First-principles data

PtNi4Cu4 (I4/mmm) was studied in r2SCAN-L, where its density of states within about 0.2 eV of the Fermi energy equals 0.988 states/eV per atom.

Within rev-vdW-DF2, a (110)-cut slab of SnNbTiHf (thickness of about 12 Å, with substitution of the outermost Sn by In) is found to have a density of states within about 0.2 eV of the Fermi energy of 1.054 states/eV per atom.

Within mBEEF, FeIr3Ga2 (P4/mmm) is found to have a density of states within about 0.2 eV of the Fermi energy of 0.302 states/eV per atom, a spin polarization near E_F of -39.78 % and a maximum site-projected spin moment of 3.335 Bohr magnetons.

The (010) face of In3AgAu2YCa2 (Amm2) (6.8 Å thick) was studied in DFT-HSE06, where its density of states within about 0.2 eV of the Fermi energy equals 0.602 states/eV per atom.